Computed values

* amorphous form of InGaZnO4, Ga atom (bonded to 5 O; to 4 O without the defect; 2.96 Å from the defect) at interstitial H (charge +1; as a hydroxyl; nearest metals Zn at 2.5 Å, In at 2.6 Å, Ga at 3.0 Å, In at 3.0 Å and In at 3.2 Å): r²SCAN (remark: such values missed their lab check; a learned potential made the glass; includes a lasting rearrangement of the glass) quadrupole coupling C_Q of ⁷¹Ga 29.3 MHz, field-gradient asymmetry η 0.17
* amorphous Ga2O3, Ga atom (bonded to 5 O; 3.26 Å from the defect) at an O vacancy holding one H (charge -1; as H on metal; the missing O was bonded to 3 Ga; nearest metals Ga at 1.7 Å, Ga at 1.9 Å, Ga at 2.3 Å, Ga at 3.4 Å and Ga at 3.6 Å): HSE06 on r²SCAN geometries (remark: such values missed their lab check; a learned potential made the glass; metals trap two of the electrons, and in HSE06 such forms are almost never as stable as charge +1) quadrupole coupling C_Q of ⁷¹Ga -21.9 MHz